Task: estimate the PBEsol result for a (11-20)-oriented surface of Hf2N2Se (P63/mmc) (film thickness 7.2 Å).
Answer: electron affinity 4.3 eV

Task: estimate the optB88-vdW result for a free-standing 2D crystal of ordered W0.4Mo0.6SSe (Cm) (thickness of 2 layers) (remark: doubtful).
Answer: electron affinity 4.4 eV

Q: What does PBEsol give for a film with its surfaces parallel to the (100) planes of Y2Ge3N4O3 (thickness t ≈ 8 Å (ordered-cell indices), Sb substitution at the outermost N sites)?
A: The electron affinity is 4.0 eV.

Task: estimate the MS2 result for a (100)-oriented surface of YSc4N5 (I4/m) (film thickness 14.4 Å).
Answer: electron affinity 3.0 eV

Q: What does r2SCAN give for a (010)-oriented surface of GaAl2PSb2 (Cm) (film thickness 6.3 Å)?
A: The electron affinity is 4.9 eV.

Q: What does HSE06 give for the (11-20) surface of Ge3Si2C (P3m1) (9.3 Å film)?
A: The electron affinity is 4.5 eV.

Task: estimate the r2SCAN+rVV10 result for a free-standing 2D crystal of At2Br (C2) (thickness of 4 layers).
Answer: electron affinity 5.1 eV

Task: estimate the HSE06+D3 result for a sheet of Pt2S3Se (Cm) (1 layer) (remark: doubtful).
Answer: electron affinity 4.5 eV